Computed values

- O$_{6}$Sc$_{2}$SiZn (R3): LDA+U (remark: doubtful) hole mass (harmonic mean over directions) 1.507 m_e
- CdMgP$_{4}$Si$_{2}$ (I$\bar{4}$): DFT (LDA) hole mass (harmonic mean over directions) 0.346 m_e, shear modulus (Hill average) 38.27 GPa, Young's modulus (Hill average) 99.68 GPa, highest zone-centre vibration of the computed cell 483.4 cm⁻¹, energy of mixing from MgSiP2 and CdSiP2 in the I-42d structure -1.807 meV/atom, Poisson's ratio (Hill average) 0.302
- GaIn$_{2}$N$_{5}$Sc$_{2}$ (R3m): DFT-PBEsol (remark: doubtful) hole mass (harmonic mean over directions) 0.447 m_e
- BaN$_{2}$Ti (I$\bar{4}$2d): SOGGA hole mass (harmonic mean over directions) 0.688 m_e
- Pb$_{7}$S$_{2}$Se$_{3}$Te$_{2}$ (R3m): DFT (r2SCAN) hole mass (harmonic mean over directions) 0.982 m_e
- FrRbLuInI6 (F-43m): DFT (LDA) hole mass (harmonic mean over directions) 0.485 m_e
- P$_{8}$Si$_{5}$Sn (Pm): r2SCAN+SOC (remark: doubtful: the gap is so narrow that the bands may be inverted) hole mass (harmonic mean over directions) 0.764 m_e
- As$_{5}$Ga$_{4}$In (Imm2): DFT (r2SCAN) hole mass (harmonic mean over directions) 0.104 m_e
- magnesium scandium selenide (R$\bar{3}$m): r2SCAN+D3(BJ) hole mass (harmonic mean over directions) 1.171 m_e
- Al$_{4}$As$_{3}$B$_{2}$P$_{3}$ (P3m1): r2SCAN+D4 hole mass (harmonic mean over directions) 0.360 m_e
- GeMg$_{2}$P$_{4}$Pb (I$\bar{4}$): DFT-PBEsol hole mass (harmonic mean over directions) 0.347 m_e
- Ca4TeSe3 (R-3m): optB88-vdW hole mass (harmonic mean over directions) 0.431 m_e
- K$_{2}$Li$_{2}$MgTe$_{4}$Zn (Cm): vdW-DF-C09 hole mass (harmonic mean over directions) 0.531 m_e, energy of mixing from KLiZnTe2 and KLiMgTe2 in the P3m1 structure 3.011 meV/atom
- In$_{2}$O$_{6}$SnZn (R$\bar{3}$): vdW-DF (remark: doubtful) hole mass (harmonic mean over directions) 1.815 m_e
- F$_{6}$Pb$_{2}$Sr (Immm): AM05 (remark: doubtful) hole mass (harmonic mean over directions) 3.242 m_e
- Bi$_{3}$SbSe$_{2}$Te$_{4}$ (Pm): r2SCAN+rVV10 hole mass (harmonic mean over directions) 0.167 m_e